KErS₂(0001) (R-3m) covered by LaH₂(111) (Fm-3m) was studied in r²SCAN+rVV10 with HSE06 band edges (remark: this method failed a lab check: a barrier's change between two metals on one substrate; 4f levels left out), where its Schottky barrier to the conduction band equals 2.03 eV and its Schottky barrier to the valence band equals 1.17 eV.